First-principles data

With HSE, we obtain for YPtCl7 [R3] a theoretical smallest valence-to-conduction band separation at the same k-point of 2.80 eV.

With r²SCAN+rVV10, we obtain for sulvanite-type TaCu3Se4 [P-43m, cubic] a ρ of 6.45 g cm⁻³, a ΔE vs. competing phases of -68 meV per atom and a cohesion energy of 4.51 eV per atom.

With G0W0 from r²SCAN (with r²SCAN's spin-orbit coupling added), we obtain for chalcopyrite GaAgTe2 a theoretical G₀W₀+SOC gap difference Eg(direct) − Eg(fundamental) of 0.00 eV.

With r²SCAN+U, we obtain for monoclinic Fe2Lu3Na5O10 [C2/m, monoclinic] (remark: the magnetic order is undecided) a max. atomic moment of 3.99 μB, a saturation magnetization of 0.48 T and an energy of the lowest non-ferromagnetic order relative to the ferromagnetic state of 0.0 meV per magnetic atom.